According to DFT (PBEsol), Cs₂Th₃Te₆ (C2/m, no. 12) has an electrical resistivity of a square nanowire 8 nm wide at room temperature of 204.9 micro-ohm cm.
At the r2SCAN+rVV10 level, MgCd₂S₃ (Cmc2₁, no. 36) shows an atomic volume of 24.1 A^3/atom.
At the DFT (PBEsol) level, MgPdTe (F-43m) (temperature: 300) shows a PBEsol-BTE ratio of four-phonon to total scattering for heat-transporting modes at room temperature of 13.9 % and a phonon mean free path at 50% cumulative lattice thermal conductivity at room temperature (BTE, PBEsol) of 37.6 nm.
According to DFT (PBEsol), Sc₃GeN (P4/mbm, no. 127) has a ρ_calc of 4.58 g/cc, a signed distance to the hull of all other phases (positive above) of 43 meV/atom and an electronic density of states at the Fermi level N(EF) of 0.75 per eV per atom.
At the DFT (r2SCAN) level, Ba2InO3Cl (P4/nmm) (temperature: 300) shows a κph ∥ c (300 K, BTE, r2SCAN) of 0.93 W m-1 K-1.
According to r2SCAN+U+rVV10, a (201)-oriented surface of Nd₄Cu₂O₇ (C2/m, no. 12) has a surface energy σ of 1.14 J m-2.
According to DFT (r2SCAN), chalcopyrite MgSiAs₂ has an ion-clamped dielectric constant of 8.66.
According to hybrid DFT (HSE06), IrPSe₄ (P2/m, no. 10) has a theoretical band gap of 0.81 eV.